LiAlSn2Sb4 (I-4) by r²SCAN+rVV10 with independent particles and HSE06's gap, at long wavelengths → long-wavelength birefringence in the independent-particle approximation 0.021, static refractive index in the independent-particle approximation 3.56
Sn2Ni4La (I4/mcm) by r2SCAN → volumetric mass density 8.66 g/cm³, signed distance to the hull of all other phases (positive above) 8 meV per atom, atomisation energy per atom 4.56 eV atom⁻¹, electronic density of states at the Fermi level N(EF) 0.56 per eV per atom
ZnHgGeSe4 (I-4) by r²SCAN+rVV10 → volumetric mass density 6.19 g/cm³, signed distance to the hull of all other phases (positive above) 19 meV per atom, atomisation energy per atom 2.90 eV atom⁻¹
double perovskite lanthanum magnesium titanate by HSE06 → theoretical smallest direct gap 3.33 eV